Calculated properties

Q: What does GGA-PBE give for LuYO3 in P63/mmc, hexagonal?
A: The calculated direct gap E_g,dir is 3.385 eV.

Q: What does HSE06@PBE give for MgHgSe2 in P3m1, trigonal (P3m1-type order, 38% pairs of dissimilar atoms)?
A: The calculated band gap is 0.9 eV.

Task: estimate the GGA-PBEsol result for AlGaB2N4 in P-42m.
Answer: C33 516.6 GPa, C44 215.2 GPa, polycrystalline Poisson's ratio ν (Hill average) 0.224, empirical Vickers hardness estimate 27.18 GPa, polycrystalline longitudinal sound velocity 10.71 km/s and transverse acoustic velocity v_T in polycrystalline form 6.386 km/s

Q: What does r²SCAN give for Al8ZrBa in C2/m, monoclinic (under uniaxial strain of +1.2% in the [010] direction)?
A: The distance from Al to its farthest first-shell neighbor is 3.303 Å and the mean transverse normal strain is -0.340 %.